Calculated properties

We ran DFT-PBEsol on Zn3Ni4Si (#123) and found that its line resistivity at 8 nm linewidth and 300 K (square cross-section) is 22.2 μΩ cm.

We ran DFT-PBEsol on In5ZnS8 (#216) and found that its line resistivity at 8 nm linewidth and 300 K (square cross-section) is 96.7 μΩ cm.

We ran DFT-PBEsol on Sn5SbTe4 (#139) and found that its line resistivity at 8 nm linewidth and 300 K (square cross-section) is 94.7 μΩ cm.

When Hf5O2 (#15) is calculated with DFT-PBEsol, the line resistivity at 8 nm linewidth and 300 K (square cross-section) is 104.8 μΩ cm.

When rock-salt TiN (Fm-3m) is calculated with DFT-PBEsol, the line resistivity at 8 nm linewidth and 300 K (square cross-section) is 18.2 μΩ cm.

When Al3ZnCa (#107) is calculated with DFT-PBEsol, the line resistivity at 8 nm linewidth and 300 K (square cross-section) is 25.1 μΩ cm.

When Zn2Ca2Sr (#65) is calculated with DFT-PBEsol, the line resistivity at 8 nm linewidth and 300 K (square cross-section) is 23.5 μΩ cm.

We ran DFT-PBEsol on Al4Sc5 (#193) and found that its line resistivity at 8 nm linewidth and 300 K (square cross-section) is 83.0 μΩ cm.

We ran DFT-PBEsol on CoYSi2 (#63) and found that its line resistivity at 8 nm linewidth and 300 K (square cross-section) is 22.5 μΩ cm.

We ran DFT-PBEsol on Th2AsN2 (#164) and found that its line resistivity at 8 nm linewidth and 300 K (square cross-section) is 142.8 μΩ cm.

We ran DFT-PBEsol on TiSc4N5 (#139) and found that its line resistivity at 8 nm linewidth and 300 K (square cross-section) is 46.2 μΩ cm.

We ran DFT-PBEsol on Pt8YP2 (#12) and found that its line resistivity at 8 nm linewidth and 300 K (square cross-section) is 45.1 μΩ cm.

When Heusler AlPd2Sc (#225) is calculated with DFT-PBEsol, the line resistivity at 8 nm linewidth and 300 K (square cross-section) is 27.0 μΩ cm.

When Ti3ZnO (Cmcm) is calculated with DFT-PBEsol, the line resistivity at 8 nm linewidth and 300 K (square cross-section) is 29.8 μΩ cm.

When HgPb4 (R-3m) is calculated with DFT-PBEsol, the line resistivity at 8 nm linewidth and 300 K (square cross-section) is 29.2 μΩ cm.

When ZrCaAs2 (#166) is calculated with DFT-PBEsol, the line resistivity at 8 nm linewidth and 300 K (square cross-section) is 70.0 μΩ cm.